Task: estimate the DFT-PBEsol result for Sn substituting for Ni in Ni (Fm-3m) (1 in 27).
Answer: substitution energy -0.31 eV

Task: estimate the DFT-HSE06 result for the (11-20) surface of PdNiAuIn2 (P3m1) (6.5 Å film).
Answer: density of states N(E) averaged over approximately E_F ± 0.2 eV 0.385 states/eV per atom

Task: estimate the DFT (LDA) result for Ni3AlTe4 (I-42m).
Answer: density of states N(E) averaged over approximately E_F ± 0.4 eV 0.838 states/eV per atom

Q: What does DFT-PBEsol give for Mg₆SeS₂Te₃ (P31m, #157)?
A: The shear modulus (VRH average) is 13.40 GPa, the Young's modulus (Voigt–Reuss–Hill average) is 36.39 GPa, the highest Γ-point phonon frequency of the simulation cell is 337.1 1/cm, the alloy formation enthalpy from the P3m1 parent compounds Mg₂SeTe and Mg₂STe is -1.278 meV atom⁻¹, the Hill-averaged Poisson ratio is 0.358 and the speed of sound (longitudinal, polycrystalline) is 4.289 km/s.

Task: estimate the DFT-r2SCAN result for a (112̄0) slab of Ti₂AgAl₃ (P3m1, #156) (4.4 Å thin film).
Answer: density of states N(E) averaged over approximately E_F ± 0.2 eV 0.836 states/eV per atom

Q: What does SevenNet-0 (machine-learned potential) give for IrBiSb (P2₁/c, #14)?
A: The cell volume per atom is 24.3 Å^3/atom.

Task: estimate the DFT-PBEsol result for zinc-blende CdSe.
Answer: formation energy per atom -0.57 eV/atom
Experiment gives CdSe (P63mc) a formation enthalpy of -136.1 kJ/mol, or -0.7053 eV/atom (298 K).

Q: What does MACE-MPA-0 (machine-learned potential) give for MoPdRh₇ (Imm2, #44)?
A: The shear modulus (VRH average) is 126.0 GPa, the Young's modulus (Voigt–Reuss–Hill average) is 324.0 GPa, the highest Γ-point phonon frequency of the simulation cell is 210.8 1/cm, the alloy formation enthalpy from the I4/mmm parent compounds MoPd₈ and MoRh₈ is 18.74 meV atom⁻¹, the Hill-averaged Poisson ratio is 0.286 and the speed of sound (longitudinal, polycrystalline) is 5.979 km/s.

Task: estimate the r2SCAN+SOC result for PdAuAgIn₂ (P3m1, #156).
Answer: density of states N(E) averaged over approximately E_F ± 0.4 eV 0.372 states/eV per atom

Task: estimate the DFT-HSE06 result for Sr₂PdSn₃ (Fmmm, #69).
Answer: density of states N(E) averaged over approximately E_F ± 0.4 eV 0.375 states/eV per atom

Task: estimate the PET-OMat-S (machine-learned potential) result for a (110) slab of Rh₃CoGa₄ (P4/mmm, #123) (8.4 Å thin film).
Answer: surface energy γ 1.16 J m⁻²

Q: What does DFT-PBEsol give for the point defect Hf_{Sc} (site 2 of 2) in MgSc₄Ag₅ (P4/mmm, #123) (on 1 of 16 sublattice sites)?
A: The density of states N(E) averaged over approximately E_F ± 0.4 eV is 0.882 states/eV per atom.

Q: What does WC give for CaCd₃Zn₂N₂As₂ (Pm, #6) (remark: doubtful: it includes the strain energy of another functional's geometry)?
A: The formation energy per atom is -0.17 eV/atom.

Task: estimate the MVS result for a (100) slab of BaPtAuBi₂ (P2₁/m, #11) (10.0 Å thin film).
Answer: density of states N(E) averaged over approximately E_F ± 0.2 eV 0.376 states/eV per atom

Q: What does DFT-PBEsol give for FeCo3Pd2 (P-3m1)?
A: The polycrystalline transverse sound velocity is 2.583 km/s and the Debye characteristic temperature from elastic data is 376.1 K.

Q: What does DFT-PBEsol give for a (112̄0) slab of In₅NP₄ (R3m, #160) (4.0 Å thin film)?
A: The ionization potential (IP) is 5.48 eV.